[r2SCAN] AgSbS in Pmn2₁, No. 31, with the lattice vectors of CuSbS (remark: without LO-TO splitting): highest-frequency Γ mode without LO–TO splitting = 372 1/cm
[SevenNet-0 (machine-learned potential)] ordered In₀.₅Ga₀.₅As₀.₇₅Sb₀.₂₅ in P3m1, No. 156, under 1 GPa (remark: without LO-TO splitting): highest-frequency Γ mode without LO–TO splitting = 220 1/cm